Calculated properties

## a-In–Ga–Zn–O with cation ratio In:Ga:Zn = 1:2:1, O atom (neighbours Ga at 1.82 Å (which has 4 O), Ga at 1.86 Å (4 O), Zn at 2.05 Å (4 O); 2.8 Å from the defect) at an O vacancy with one H 3.3 Å away (charge -1; as H on metal; the missing O was bonded to 2 Ga and 1 Zn; the metals nearest to the vacant site are In at 1.5 Å, Ga at 1.8 Å, Zn at 2.1 Å, In at 3.2 Å and Ga at 3.3 Å)
HSE06 ΔSCF on r2SCAN geometries results
remark: not checked against measurements; a learned potential made the glass; metals trap two of the electrons, and in HSE06 such forms are almost never as stable as charge +1; without the cell's charged background, about 0.2 eV higher per unit of positive charge
O 1s binding energy relative to the average for oxygen in the defect-free film: -0.25 eV

## Pt [#225], ledge along [010] on the (100)-oriented surface, unreconstructed monolayer-high step modeled by a (301) vicinal slab with 5.9 Å terraces, at the Pt site having 8 neighbors within a radius of 3.32 Å
PBEsol results
outward displacement from the bulk position normal to the vicinal surface: -0.11 Å
mean bond strain with respect to the bulk crystal: -1.8 %
occupied d-band center relative to the Fermi level: -2.75 eV

## OH⁻-induced rupture of the Ge–Ge bond in the model germanium cluster GeH2(OH)-GeH3 in water with N(CH3)4⁺ present, reactants plus 3 explicit H2O, preformed etchant complex conc. 1 M, associative mechanism
LC-ωPBE-D3(BJ)/SMD//B3LYP-D4 results
remark: this method missed its lab check; ωB97M-V's barriers for Ge and SiGe are far above those from measured etch rates
effective activation Gibbs energy at 25 °C (maximum rise above the lowest preceding minimum, reactants included): 77.2 kJ mol⁻¹
per-bond log10 TST rate (rate in s⁻¹) for 1 M preassociated etchant at T = 25 °C: -0.7

## MFM capacitor at 0 V (ferroelectric: Pca21 Hf0.5Zr0.5O2 (111), both electrodes: Ir (111)), 6 cation planes thick, ordered alloy, fcc Ir strained to fit the film, abrupt single-domain model, polarization counted from cubic fluorite, with 1 O added for each outermost cation at its top interface, polarized away from the top interface
r2SCAN+rVV10 results
remark: not checked against measurements
n-type Schottky barrier shift at the top interface with respect to the stoichiometric case: 1.16 eV

## heavily Mn-doped 4H-SiC (P6_3mc) with 6.25% substitution on the C sublattice (3.0×10²¹ cm⁻³), neutral periodic dopants at a hexagonal site (4 Si neighbours), undoped r2SCAN lattice, m site symmetry, no spin-orbit
r2SCAN results
remark: not checked against measurements; another form is close in energy, and other methods may prefer it; the conduction band edge is ill-defined
doping-induced shift of the lowest sublevel of the split E_c (minority spin, ↓): -0.568 eV
spectral weight of the lowest component of the split conduction band minimum in the minority-spin channel: 23 %
ΔE_CBM (doped − undoped, 2nd-lowest sublevel, minority spin): 0.158 eV
minority-spin spectral weight carried by the second-lowest level arising from the splitting of the conduction band minimum (CBM): 21 %
minority-spin shift of the third-lowest conduction-band-edge sublevel upon doping: 0.249 eV
minority-spin spectral weight of the third-lowest split conduction-band-edge level: 28 %

## EtSH adsorbed on α-cristobalite SiO2(101) with 4.9 OCH3 per nm², molecular adsorbate, areal density 0.61 nm⁻²
r2SCAN+rVV10 results
remark: distant slab atoms move, so it may depend on the cell's size; at best metastable, as a reacted form is lower in r2SCAN+rVV10
surface deformation energy: 0.08 eV
adsorbate distortion energy: 0.00 eV
interaction energy between the deformed adsorbate and the deformed surface: -0.52 eV
nonlocal correlation contribution to the adsorption energy (dispersion): -0.27 eV

## aqueous-phase HF attack cleaving the B–O linkage of a B(OH)2-OSi(OH)3 cluster representing borosilicate glass, 6 additional explicit water molecules, 1 M etchant, associative mechanism
PBE0-D3(BJ)/SMD//B3LYP-D4 results
remark: this method missed its lab check
ΔG of the product complex vs. separated reactants (25 °C): 12.7 kJ mol⁻¹

## P occupying Ti sites at the (101) twin plane in C54 TiSi2, coverage of 1.24 solute atoms per nm², with c the longest axis and a the shortest
r2SCAN results
minimum P-Si distance: 2.22 Å
minimum P-Ti distance: 2.69 Å
Bader charge of the P solute: -1.37 e
expansion normal to the boundary relative to the clean boundary: 0.03 Å

## HfAl2O5 (amorphous), reaction Al-O + H2 → Al-H + H-O of one molecule with one Al-O bond, for cleavage of one 1.66 Å bond selected for a low transition-state energy, where the attacked Al has 4 O neighbors and the departing O has 2 Al neighbors, with an Al–O–Al angle of 139°
r2SCAN+rVV10 results
remark: this method missed its lab check on reaction energies; a learned potential made the glass; other bonds change too; the search is unsure in glasses with a metal; the attacked bond doesn't fully break
reaction free energy (25 °C, 1 bar of each gas): 1.57 eV
reaction free energy (400 °C, 1 bar of each gas): 2.10 eV
reaction free energy (900 °C, 1 bar of each gas): 2.82 eV

## gaseous SbMe2(OiPr)⁺, doublet, cation of: isopropoxodimethylantimony
ωB97X-D3(BJ) results
Sb(center)–C(ligand) distance: 2.112 Å
Sb–O distance: 1.896 Å
C–Sb–C interatomic angle: 111 deg
smallest carbon–antimony–oxygen angle: 100 deg
∠(C–Sb–O)_max: 106 deg

## single Cu adatom on Ru-substituted Al(111) (Ru in 1/4 of the top layer)
r2SCAN+rVV10 results
remark: the adatom is metastable, as it's lower once it enters or rearranges the surface; the adatom is partly embedded, or the surface buckles under it; the added element's arrangement is assumed
d_min(adatom–Al) at the lowest-energy adsorption site: 2.35 Å
adatom height at the lowest-energy site, relative to the outermost atom of the clean surface: 0.59 Å
size of the adatom's Hirshfeld spin moment at its lowest-energy binding site: 0.00 μ_B

## Si, Bi-Bi pair (Bi_{Si}–Bi_{Si}), N↑ − N↓ equivalent to 0 μB at q = +2 and 1 μB at q = +1
r2SCAN + one-dimensional multiphonon theory with HSE06 coupling results
remark: one charge is never the lowest (negative U); the pair isn't bound at some charges; depends on the cell's size; from an extrapolated curve; other routes probably dominate; such values missed their lab check badly, and real capture can be far faster
direct multiphonon electron capture cross-section at 300 K, charge state +2: 1.2e-22 cm²

## hydroxylated monoclinic HfO2(-111), with 2.3 terminal OH and 2.3 bridging OH per nm², reaction O-H* + SiBr4 → O-SiBr3* + HBr (first ligand exchange), 1.31 nm² supercell
r2SCAN+rVV10 results
remark: this method missed its lab check on barriers; a higher saddle may lie on the way; a lower path may exist
barrier height ΔE‡ referenced to the adsorbed reactant state: 1.39 eV
transition-state energy relative to the separated reactants: -0.30 eV
E(TS) − E(adsorbed products): 0.65 eV
overall E_a (max. rise from any state to a later state, incl. desorption): 1.39 eV

## In2O3 (Ia-3) doped with rhenium to 9.5×10²⁰ cm⁻³ (3.12% of the indium sites), neutral dopant in a periodic supercell, site coordinated by 6 O, undoped r2SCAN lattice parameters, site symmetry -3, without SOC
TASK on r2SCAN geometries results
remark: not checked against measurements
electron Fermi energy (E_F − E_c) from the unperturbed host band structure at the same carrier concentration: 1.110 eV
rigid-band density of states at the Fermi level of the undoped host at the same electron concentration: 1.6e+21 per eV per cm³

## cubic Y2O3, Al-vacancy pair (Al_{Y}–V_{Y}), -3 charge state, at the Y site coordinated by 6 O (2.28 Å) and the one coordinated by 6 O (2.25–2.33 Å)
r2SCAN results
remark: such values missed their lab check, which had only other elements
initial-state chemical shift of the yttrium 3d binding energy for one atom 2.8 Å from the centre of the defect, referenced to the perfect lattice: -0.58 eV
initial-state chemical shift of the yttrium 3d binding energy for one atom 3.0 Å from the centre of the defect, referenced to the perfect lattice: -0.86 eV
initial-state chemical shift of the yttrium 3d binding energy for one atom 4.4 Å from the centre of the defect, referenced to the perfect lattice: -1.20 eV
initial-state chemical shift of the yttrium 3d binding energy for one atom 4.5 Å from the centre of the defect, referenced to the perfect lattice: -0.90 eV
initial-state chemical shift of the yttrium 3d binding energy for one atom 4.7 Å from the centre of the defect, referenced to the perfect lattice: -1.00 eV
initial-state chemical shift of the yttrium 3d binding energy for one atom 5.3 Å from the centre of the defect, referenced to the perfect lattice: -0.95 eV

## theta-Al2O3 [C2/m], Si on Al's site next to interstitial H, charge 0, C1 symmetry, local vibrational mode: the highest of 3, mainly a stretch of Si-H
HSE06 at r2SCAN's lattice results
ω_harm: 2207 1/cm

## GaN, Sb on the Ga site, 1×10²⁰ defects per cm³ in the +1 charge state, 1 unpaired spin each, without phonon-carrier scattering, isotropic average
r2SCAN + T-matrix and Boltzmann transport results
remark: this method missed its lab check on dopants that give free carriers; the defect's scattering is probably a little low; leaves out scattering by the defect's spin or reorientation
lattice thermal conductivity κ_L at 300 K for a boundary mean free path of 20 nm: 16.3 W m-1 K-1
lattice thermal conductivity κ_L at 300 K for a boundary mean free path of 100 nm: 34.0 W m-1 K-1
lattice thermal conductivity κ_L at 300 K for a boundary mean free path of 1000 nm: 51.5 W m-1 K-1

## gas-phase dissociative ionization e⁻ + MoCl3(OEt) → MoCl2(OEt) + Cl⁺ + 2 e⁻
CCSD(T)//ωB97X-D3(BJ) results
remark: not checked against measurements
thermochemical threshold at 0 K: 16.24 eV

## a-In–Ga–Zn–O with cation ratio In:Ga:Zn = 3:2:1, O atom (of a hydroxyl; neighbours In at 2.16 Å (which has 6 O), In at 2.30 Å (5 O), In at 2.37 Å (6 O); H at 0.979 Å; 0.98 Å from the defect) at interstitial H (charge +1; as a hydroxyl; nearest metals In at 2.5 Å, In at 2.5 Å, In at 2.6 Å, In at 3.1 Å and Ga at 3.3 Å), smeared by 1 eV, energy axis anchored to the peak position measured for ZnO
LAK with a full core hole on r2SCAN geometries results
remark: such values missed their lab check; a learned potential made the glass
rising-edge energy at 0.25 Mb in the O K-edge absorption spectrum: 533.30 eV
center of gravity of the O K-edge absorption from 528 to 548 eV: 539.23 eV
photon energy of the 1st of 2 absorption maxima at the oxygen K edge: 535.9 eV
O K-edge absorption peak energy (2nd of 2 peaks): 539.6 eV

## a-In–Ga–Zn–O with cation ratio In:Ga:Zn = 2:1:3, O atom (bonded to 3 In and 1 Zn; 1.77 Å from the defect) at interstitial H (charge +1; as a hydroxyl; nearest metals Zn at 2.5 Å, Zn at 2.5 Å, Zn at 2.6 Å, In at 2.7 Å and In at 3.2 Å)
LAK on r2SCAN geometries results
remark: such values missed their lab check; a learned potential made the glass; includes a lasting rearrangement of the glass
NQCC C_Q for ¹⁷O: -1.68 MHz

## V_O with added N near the a-SiO2/a-InGaZnO4 interface, in the amorphous InGaZnO4, 1.3 Å away from interface 1
r2SCAN results
remark: one site in one model; the glass itself may hold the carrier; the passivant doesn't stay bonded at the defect; includes a wider rearrangement of the stack; an unsure charge correction; the same calculation in HSE06 missed its lab check
+5/0 CTL referenced to the VBM of amorphous InGaZnO4: 0.94 eV
+4/0 CTL referenced to the VBM of amorphous InGaZnO4: 0.95 eV

## wz-GaN with a cation-site Cr concentration of 25%, stress-free, Ga36Cr12N48 SQS supercell, one configuration
HSE06 results
remark: not checked against measurements; an electronic state is unsure
cell length a: 3.214 Å
c-axis length: 5.120 Å

## 4H-SiC [P63mc], Ti on Si's site next to interstitial H, 4H polytype, charge 0, spin 1/2, on the quasi-cubic site of Si, about Cs symmetry, nucleus: Si with 4 C at 1.88 to 1.91 Å, 3.39 Å from the atom with the most spin
r2SCAN on HSE06 geometries results
remark: this charge is never the stable one; the isotropic part lacks core polarization
isotropic hyperfine constant a(²⁹Si): -16.2 MHz
²⁹Si anisotropic hyperfine parameter b (with A∥ = a + 2b): -1.12 MHz

## a-In–Ga–Zn–O with cation ratio In:Ga:Zn = 1:3:6, O atom (bonded to 1 Ga and 3 Zn; 3.26 Å from the defect) at interstitial H (charge -1; as a hydroxyl; nearest metals Zn at 2.6 Å, Zn at 2.6 Å, Zn at 2.6 Å, Ga at 2.7 Å and Zn at 2.7 Å)
r2SCAN results
remark: not checked against measurements; a learned potential made the glass; metals trap two of the electrons, and in HSE06 such forms are almost never as stable as charge +1; includes a lasting rearrangement of the glass; without the cell's charged background, about 0.2 eV higher per unit of positive charge; with the core hole its sign may differ
O 1s XPS binding energy shift (initial-state approximation) referenced to the mean of all O sites in the defect-free film: 0.26 eV
defect-induced initial-state shift in the O 1s binding energy of the same atom: -0.19 eV

## atomic Ta adsorbed on Al-terminated Al3Ta(110) precovered with 17.9 Ta per nm², 1.4 nm² cell
rev-vdW-DF2 results
net QTAIM charge on the adsorbate: -0.27 e
adsorption-induced work function change: 0.05 eV
ω_max of the adsorbate (harmonic): 136 1/cm

## monoclinic Ga2O3, K on the Ga site, charge -1, spin 1/2, on the Ga site with 6 O at a mean 2.00 Å, about C1 symmetry, nucleus: Ga with 6 O at 1.93 to 2.08 Å, 3.26 Å from the atom with the most spin
HSE06 results
remark: this charge is never the stable one; the isotropic part lacks core polarization
gallium-69 hyperfine parameter along the principal axis of weakest coupling: -11.3 MHz
⁶⁹Ga principal hyperfine coupling constant (second largest in magnitude): -12.4 MHz
principal value of A(⁶⁹Ga) with the greatest magnitude: -12.5 MHz

## In-Zn-O in the amorphous phase (In:Zn at. ratio 2:1), In atom (with a share of the trapped electrons; neighbours O at 2.06, 2.13, 2.19 and 2.28 Å; nearest metal In at 2.78 Å; 1.75 Å from the defect) at an O vacancy holding one H (charge -1; as H on metal; the missing O was bonded to 3 In; nearest metals In at 1.7 Å, In at 1.9 Å, In at 2.2 Å, In at 3.3 Å and In at 3.7 Å)
r2SCAN ΔSCF results
remark: not checked against measurements; a learned potential made the glass; it may ionize in a larger cell; metals trap two of the electrons, and in HSE06 such forms are almost never as stable as charge +1; without the cell's charged background, about 0.2 eV higher per unit of positive charge
In 3d binding energy relative to the average for indium in the defect-free film: -0.39 eV

## Mo(HI)(NH)I_ads → Mo(NH)I_ads + HI_ads on Mo2N(001) (β phase, Mo/N surface termination)
optB88-vdW//rev-vdW-DF2 results
remark: this method puts whole depositions too far uphill; the program warned about an electronic state
reaction energy with each species adsorbed separately: -0.31 eV

## S out-diffusion at the ferromagnetic Ni(100) surface, θ = 1.8 S atoms nm⁻², segregation from the preferred site 2.15–4.3 Å deep to the preferred surface site
r2SCAN+rVV10 + harmonic transition-state theory on rescaled rev-vdW-DF2 geometries and vibrations results
remark: not checked against measurements; a host atom moved far off its site; rough, as the saddle is mainly a motion of other atoms; the saddle leads to a state with a displaced host atom; almost no barrier, so only a formal rate
log10 of the rate coefficient in 1/s at 200 °C: 13.0
log10 of the rate coefficient in 1/s at 300 °C: 13.0
log10 of the rate coefficient in 1/s at 400 °C: 13.0

## the reaction Co(Me-amd)2* → Co(CH3NC(CH2)NCH3)(Me-amd)* + H* on Si-terminated CoSi2(111) precovered with 2.7 N(CH3)2 per nm², 1.49 nm² cell, Me-amd: N,N'-dimethylacetamidinate
r2SCAN+rVV10//rev-vdW-DF2 results
remark: the same calculation in rev-vdW-DF2 missed its lab check on clean surfaces' barriers; may be bound too weakly, as this method favours another spin
TS energy vs. gas-phase reactant: -2.43 eV
TS energy shift, covered minus clean surface, gas-referenced: 1.22 eV

## a-Al2O3-coated a-InGaZnO4, O atom (bonded to 1 Zn at 1.94 Å and 3 In at 2.13 to 2.21 Å; 3.2 Å from the defect's centre; 3.0 Å into the amorphous InGaZnO4 from the interface) at an O vacancy with added N (charge -1; 0.1 Å into the amorphous InGaZnO4 from the interface) in a stack
r2SCAN ΔSCF on HSE06 geometries results
remark: atoms' shifts narrowly missed their lab check; one small model of the interface; includes a wider rearrangement of the stack
oxygen 1s binding energy minus its average over the interior of the amorphous InGaZnO4 lacking the defect: -0.44 eV

## InP, Pt on the In site, N↑ − N↓ equivalent to 2 μB at q = +1 and 3 μB at q = 0
r2SCAN results
remark: the spin is unsure; this method missed its lab check
(0/+) defect level above the top of the valence band: 0.21 eV
(0/+) defect level below the bottom of the conduction band: 0.82 eV